With r2SCAN+rVV10, we obtain for the reaction RuCpEt(CO)2 → C9H9O2Ru* + H* (by C-H scission, with the H going to the surface's N; RuCpEt(CO)2 = dicarbonyl(cyclopentadienyl)(ethyl)ruthenium) on pristine (100) surface of TiN (1.16 nm² surface unit cell) a length of the new H-N bond in the product of 1.03 Å.

Calculations on the reaction Ru(EtCp)* + H2 → RuH(EtCp)* + H* (with that H on an atom that held the fragment) on amorphous Si3N4 with 4.3 NH2 and 4.3 NH per nm², carrying the product of N-H* + Ru(EtCp)(NC4H4) → N-Ru(EtCp)* + pyrrole (1.16 nm² surface unit cell) with r2SCAN+rVV10 (remark: its edge-sharing tetrahedra may be unusually reactive; one patch of a glass that a learned potential made; the precursor's own reaction is doubtful; the slab has a lower form) yield a length of the new H-N bond in the product of 1.01 Å and a length of the new Ru-H bond in the product of 1.64 Å.